With DFT-r2SCAN, we obtain for Se on N's site at the threading screw (c-type) dislocation in AlN [P63mc] (Burgers vector [0001], line along [0001], lowest core structure found, one defect per 10.0 Å of line) a distance from Se to its nearest atom (at the core, charge +1) of 2.48 Å, a Löwdin charge of Se (at the core, charge +1) of -0.11 e, a distance of its best site from the core's centre (charge +1) of 1.7 Å and an excess Voronoi volume of its best site in the clean core (charge +1) of 24.5 %.
With LDA on rescaled PBEsol geometries, we obtain for the (112) surface of TiN [Fm-3m] (unreconstructed, vicinal to Ti-ended (111), lowest-energy edge termination in PBEsol at midway chemical potentials, whose least coordinated atom is N with 3 neighbours, with 1.3 more N atoms per period than the crystal and its terraces would have) (remark: not checked against measurements) a work function of 4.10 eV. Measurements on TiN (Fm-3m) find a work function of 3.75 eV.
Calculations on an unsupported (001) film with a thickness of 3.12 nm, made of WSi2 [I4/mmm] (24-atomic-layer slab, both surfaces Si-terminated, unrelaxed spacing of 1.29 Å to the subsurface W layer, T = 300 K, transport along [110]) with DFT-r2SCAN (remark: not checked against measurements) yield a ballistic conductance per width (Fermi level shifted by -0.2 eV) of 11.2 G₀/nm, a ballistic conductance per width (Fermi level shifted by -0.1 eV) of 8.23 G₀/nm, a ballistic conductance per width (Fermi level shifted by +0.1 eV) of 8.48 G₀/nm and a ballistic conductance per width (Fermi level shifted by +0.2 eV) of 9.13 G₀/nm.
With DFT-r2SCAN, we obtain for molybdenum incorporated on the indium sublattice adjacent to an oxygen interstitial in bixbyite In2O3 (charge 0, C1 symmetry, local vibrational mode: the 4th highest of 6, mostly of atoms other than the defect's O) (remark: may lie within the host's longitudinal optical band) a share of the mode's kinetic energy (on an O 2.49 Å from the defect's O) of 0.26, a share of the mode's kinetic energy (on a nearby O, the higher in share of 2 such) of 0.12, a share of the mode's kinetic energy (on the defect's O) of 0.07, a share of the mode's kinetic energy (on a nearby O, the lower in share of 2 such) of 0.07, a share of the mode's kinetic energy (on an O 2.39 Å from the defect's O) of 0.06 and a share of the mode's kinetic energy (on an O 2.31 Å from the defect's O) of 0.05.
Calculations on a Cl atom (bonded to W, and to Rh of the surface; one of 2 alike) of intact adsorbed WCl6 on adsorbate-free Rh(111) (areal coverage of 1.01 per square nanometer) with RPBE ΔSCF on r2SCAN+rVV10 geometries (remark: its lab check passed, but had no case like this; at best metastable, as a reacted form is lower) yield a core-level Cl 2p3/2 binding energy (from the Fermi level, calibrated to one measured line) of 198.58 eV.
With harmonic transition-state theory on optB88-vdW//rev-vdW-DF2, we obtain for the reaction HCOOH* → HCO* + OH* on Ir(111) precovered with 7.8 CO per nm² (1.03 nm² cell) (remark: the same calculation in rev-vdW-DF2 missed its lab check on clean surfaces' barriers; the layer rearranges into a higher form than its reference, and a lower one may exist) a log10 of the forward rate constant in s⁻¹ (200 °C) of 4.9, a log10 of the forward rate constant in s⁻¹ (300 °C) of 6.1, a log10 of the forward rate constant in s⁻¹ (400 °C) of 7.0 and a log10 of the backward rate constant in s⁻¹ (300 °C, per site at unit coverages) of 10.0.
Calculations on Ag on Zn's site next to Mg on Zn's site in wurtzite ZnO [P63mc] (charge +1, spin 1, about C1 symmetry, nucleus: Mg with 4 O at 1.93 to 1.96 Å, part of the defect, 3.35 Å from the atom with the most spin) with r2SCAN on HSE06 geometries (remark: the isotropic part lacks core polarization) yield an isotropic ²⁵Mg hyperfine coupling a of 0.41 MHz and an axial ²⁵Mg hyperfine coupling b (A∥ = a + 2b) of -0.08 MHz.
With DFT-r2SCAN, we obtain for In_Al near the a-Al2O3/a-In3GaZn2O8 interface (2.0 Å into the amorphous Al2O3 from interface 2, at a site bonded to 4 O, Fermi level at the VBM of amorphous In3GaZn2O8, against tetragonal In and fcc Al) (remark: one site in one model; not checked against measurements) a formation energy (charge 0) of 4.53 eV.
With r2SCAN+rVV10, we obtain for the reaction O-AlEt2* + OH → O-AlEt(OH)* + Et (ligand's substitution by a radical; following O-H* + AlEt3 → O-AlEt2* + C2H6; the grafted Al is bonded to one O and one OH of the surface) on hydroxylated α-Al2O3(0001), with 15.3 bridging OH per nm² (1.37 nm² cell) a zero-point correction to the reaction energy (from the separated reactants to the separated products) of -0.01 eV.
Calculations on a Ga atom (bonded to 4 O at 1.81 to 1.91 Å) in amorphous In-Ga oxide (In:Ga = 1:5) (defect-free, quenched sample 4) with LAK on r2SCAN geometries (remark: such values missed their lab check; a learned potential made the glass) yield a quadrupole coupling C_Q of ⁷¹Ga of -22.0 MHz.
Calculations on Al(N(CH3)2)2(dmap) adsorbed on Al/Cu-terminated η2-CuAl(001) (axes b < c < a) (dmap: 1-dimethylamino-2-propoxide) with rev-vdW-DF2 yield a zero-point energy change on adsorption of 0.09 eV, a net Bader charge on the adsorbate of -0.71 e, a work function change on adsorption (one adsorbate per 1.48 nm²) of -1.55 eV and a highest harmonic wavenumber of the adsorbate of 3029 cm-1.
Calculations on a single Nb adatom on the Pt(100) surface with r2SCAN+rVV10 (remark: this method missed its lab check on metal adatoms; the adatom is metastable, as it's lower once it enters or rearranges the surface) yield an adsorption energy from the free atom (negative if bound) of -8.383 eV.
Calculations on the reaction Si-O + HCl → Si-Cl + H-O of one molecule with one Si-O bond in amorphous La2Si2O7 (at one 1.61 Å bond picked for a low transition state, with the attacked Si bonded to 4 O, and the leaving O to 1 Si and 2 La at angles of 99° and 109° to the bond) with rev-vdW-DF2 on r2SCAN+rVV10 geometries (remark: the same calculation in r2SCAN+rVV10 missed its lab check on reaction energies; a learned potential made the glass; other bonds change too; the search is unsure in glasses with a metal; the molecule falls apart with no barrier; the attacked bond doesn't fully break; includes a lasting rearrangement of the glass) yield a reaction energy (from the free gas and the empty glass, negative if favourable) of 0.29 eV.
With RPBE//rev-vdW-DF2, we obtain for the reaction Ru(Me-amd)2(CO)2(g) + Al(CH3)3(g) → RuAl(s) + 7/2 C2H4(g) + 4 HCN(g) + 2 CO(g) + 9/2 H2(g) (Me-amd: N,N'-dimethylacetamidinate) (remark: this method missed its lab check, putting depositions too far uphill) an electronic reaction energy of 8.11 eV, a reaction free energy with each gas at 1 bar (200 °C) of -1.16 eV, a reaction free energy with each gas at 1 bar (300 °C) of -2.78 eV and a reaction free energy with each gas at 1 bar (400 °C) of -4.40 eV.
With DFT-HSE06, we obtain for oxygen incorporated on the arsenic sublattice adjacent to sulfur incorporated on the arsenic sublattice in GaAs (charge +1, spin 1/2, about Cs symmetry, nucleus: Ga with 2 As at 2.48 Å and 1 S at 2.50 Å, with the most spin) (remark: this charge is never the stable one) a net spin on the atom (in its Voronoi cell) of 0.426 electrons, a net s spin on the atom (in its PAW sphere) of 0.163 electrons, a net p spin on the atom (in its PAW sphere) of 0.181 electrons and a net d spin on the atom (in its PAW sphere) of -0.001 electrons.
With binary-encounter-Bethe (BEB) theory on G0W0 levels//ωB97X-D3(BJ), we obtain for gaseous YF2 (name: yttrium difluoride) (remark: not checked against measurements) a total electron-impact ionization cross section at 8 eV of 0.444 Å², a total electron-impact ionization cross section at 10 eV of 1.02 Å², a total electron-impact ionization cross section at 12 eV of 1.46 Å², a total electron-impact ionization cross section at 15 eV of 2.06 Å², a total electron-impact ionization cross section at 20 eV of 3.42 Å² and a total electron-impact ionization cross section at 30 eV of 5.05 Å².
Calculations on the recoil ejection of HCl from the surface of m-HfO2(-111) bearing 2.3 nm⁻² terminal and 2.3 nm⁻² bridging OH, then dosed with 6.1 nm⁻² HCl (1.31 nm² cell at 0 K, HCl (no covalent bonds to the surface, Cl highest) kicked as a whole along the outward normal) with DFT-r2SCAN (remark: not checked against measurements) yield a frozen-atom removal energy (to take neutral HCl far away with every atom frozen) of 0.38 eV.
With PBEsol on r2SCAN geometries, we obtain for cadmium incorporated on the vanadium sublattice in V2N [P-31m] (remark: not checked against measurements) a solution energy (against bulk Cd and bulk V) of 4.38 eV.
Calculations on an In vacancy with added 2 H near the interface of amorphous HfO2 on amorphous In2O3 (3.0 Å into the amorphous In2O3 from interface 1) with TASK (remark: one site in one model; a metastable level in HSE06; the glass itself may hold the carrier; includes a wider rearrangement of the stack; a broken-symmetry spin state; the same calculation in HSE06 missed its lab check) yield a transition level above valence band of amorphous In2O3 (+5/+4) of 0.06 eV.
Calculations on the gas-phase dissociative ionization e⁻ + Pt(OH)(Me-amd) → Pt(OH)⁺ + Me-amd + 2 e⁻ (Me-amd: N,N'-dimethylacetamidinato) with B2GP-PLYP-D3(BJ)//ωB97X-D3(BJ) (remark: not checked against measurements) yield a thermochemical threshold energy at 0 K of 13.41 eV.
Calculations on an H atom (neighbours Ga at 1.69 Å (which has 3 O), Zn at 1.88 Å (3 O), Zn at 1.89 Å (3 O); nearest O at 2.55 and 2.71 Å) at an O vacancy with one H 3.4 Å away (charge -1; as H on metal; the missing O was bonded to 1 Ga and 3 Zn; the metals nearest to the vacant site are Zn at 1.5 Å, Ga at 1.6 Å, Zn at 2.8 Å, Zn at 3.3 Å and Zn at 3.4 Å) in amorphous In-Ga-Zn-O (In:Ga:Zn = 1:1:2) with LAK on r2SCAN geometries (remark: such values missed their lab check, which had only other elements; a learned potential made the glass; metals trap two of the electrons, and in HSE06 such forms are almost never as stable as charge +1; the sign means little, as η is near 1) yield a quadrupole coupling C_Q of ²H of 0.047 MHz and a field-gradient asymmetry η of 0.92.
Calculations on Ru-site S at the coincidence interface of RuAl(110) on O-terminated α-quartz SiO2(0001) (Ru-site substitutional solute 2.5 Å off the interface plane, 1 solute per 1.26 nm², 10:6 surface-cell ratio, 0° in-plane rotation, SiO2 under 1.1% and -1% strain) with DFT-r2SCAN (remark: not checked against measurements; an idealized interface, with no sites tried inside the SiO2; the partner has distorted; may not be fully relaxed; the host has moments that may be an artifact; the interface was relaxed in a higher electronic state) yield a segregation energy from a substitutional site in bulk RuAl (negative if bound) of -2.73 eV.
With ωB97M-V/SMD//B3LYP-D4, we obtain for the 2nd TS for Si-O cleavage with HF2⁻(aq) as the etching species and the Si(OH)2F-OSiH3 cluster standing in for SiO2 (1 further explicit water, etchant at 1 mol/L, associative path; at this point: Si-O breaks and H transfer) a Si-O Wiberg bond order (bond to the leaving group) of 0.28, an intrinsic atomic orbital charge on the central Si of 1.99 e and an intrinsic atomic orbital charge on the leaving O of -0.89 e.
Calculations on a parallel bilayer of GeI2 with its upper layer shifted 7/12 of the cell's long diagonal from AbC CaB stacking (sites lettered from the bottom, anions in capitals, AbC AbC is at 1/3) with r2SCAN+rVV10 (remark: not checked against measurements) yield an energy relative to AbC AbC stacking of 11.76 meV per unit cell and an interlayer spacing between the facing atomic planes of 3.558 Å.
Calculations on Ni(PF3) at Ni-terminated Ni2Si(100) (δ phase, b < a < c axis convention) precovered by 1.9 PF3 per nm² (slab cell with a surface area of 1.05 nm²) with r2SCAN+rVV10//rev-vdW-DF2 (remark: the same calculation in rev-vdW-DF2 missed its lab check on clean surfaces) yield a formation energy (against Ni(s), HF(g), PH3(g) and H2(g)) of -3.20 eV and a change in adsorption energy from the clean surface (positive if weaker) of -0.02 eV.
With BEEF-vdW on rescaled rev-vdW-DF2 geometries, we obtain for subsurface interstitial H under the ferromagnetic Co(0001) surface (the most weakly bound atom of an adsorbed layer of 14.7 H atoms/nm² (7 per cell), with the others left on the surface, most stable site 2.15 to 4.3 Å deep) (remark: the same calculation in rev-vdW-DF2 missed its lab check on pure metals) an energy relative to H on the surface of 0.51 eV.
With DFT-HSE06, we obtain for interstitial oxygen near the HfSiO4/Si(001) heterointerface (7.8 Å into the Si from interface 2, the lower (001) face of Si against HfSiO4, bonded to 2 Si at charge 0, Fermi level at the VBM of Si, against O2 molecules) (remark: one site in one model; not converged with the cell's size; not checked against measurements) a formation energy (charge 0) of -2.76 eV.
With HSE06 on r2SCAN geometries, we obtain for a Zn atom (bonded to 4 O; to 5 O without the defect; 3.33 Å from the defect) at interstitial H (charge -1; as H on metal; nearest metals In at 1.8 Å, In at 2.0 Å, Ga at 3.2 Å, Zn at 3.3 Å and Ga at 3.5 Å) in amorphous In-Ga-Zn-O (In:Ga:Zn = 3:1:1) (remark: such values missed their lab check; a learned potential made the glass; usually not the lowest form at this charge) a quadrupole coupling C_Q of ⁶⁷Zn of -20.5 MHz.
Calculations on the band of the scissor of CH2 bonded to C and three Ru (one mode per cell) at the reacting site after the step ZnEt2 → ZnEt* + Et* on adsorbate-free Ru(0001) (1.0 nm² per periodic cell) with DFT-PBEsol (remark: such values missed their lab check in r2SCAN+rVV10; the product may have lower forms) yield a harmonic wavenumber of 1063 cm-1.
With DFT-r2SCAN, we obtain for a vacant N site near the interface of SiO2 on both polar faces of Al0.25Ga0.75N (5.8 Å into the Al0.25Ga0.75N from interface 2, the N face, (000-1), of Al0.25Ga0.75N against SiO2, at a site bonded to 2 Al + 2 Ga, Fermi level at the VBM of Al0.25Ga0.75N, against N2 molecules) (remark: one site in one model; includes a wider rearrangement of the stack; not checked against measurements) a formation energy (charge +2) of 2.18 eV, a formation energy (charge +1) of 2.40 eV, a formation energy (charge 0) of 5.09 eV and a formation energy (charge -1) of 8.06 eV.
Calculations on an O atom (bonded to C and Ti) of intact adsorbed Ti(OiPr)4 on bare NiSi(010), in the setting Pnma, whose b is the shortest axis (coverage 0.44 per nm²) with r2SCAN ΔSCF on r2SCAN+rVV10 geometries (remark: not checked against measurements; the thin slab distorts; the surface is metastable, as it has a lower form; partly dissociated, with a bond stretched by over 18%) yield a core-level O 1s binding-energy shift (relative to O bonded to C and Ti in gaseous Ti(OiPr)4, after adding the adsorbate-free surface's work function) of 0.18 eV, an initial-state part of the O 1s shift (relative to O bonded to C and Ti in gaseous Ti(OiPr)4, after adding the adsorbate-free surface's work function) of 2.30 eV and a final-state (screening) part of the O 1s shift (relative to O bonded to C and Ti in gaseous Ti(OiPr)4, after adding the adsorbate-free surface's work function) of -2.12 eV.
With harmonic transition-state theory on optB88-vdW//rev-vdW-DF2, we obtain for TaI5* + H* → TaI4* + HI* on Si-terminated TaSi2(10-12) with a H precoverage of 13.8 per nm² (slab cell with a surface area of 1.53 nm²) (remark: the same calculation in rev-vdW-DF2 missed its lab check on clean surfaces' barriers; the surface itself rearranges; the layer rearranges into a higher form than its reference, and a lower one may exist; only an estimate, as no saddle converged; may be too fast, as any rise to the separated fragments isn't counted) a log10 of the forward rate constant in s⁻¹ (200 °C, per site at unit coverages) of -7.5, a log10 of the forward rate constant in s⁻¹ (300 °C, per site at unit coverages) of -4.0 and a log10 of the forward rate constant in s⁻¹ (400 °C, per site at unit coverages) of -1.5.